Task: estimate the PBEsol0 result for KCsTeSe [P3m1] (+2.4% [11-20] uniaxial strain, lateral dimensions fixed).
Answer: computed band gap 2.10 eV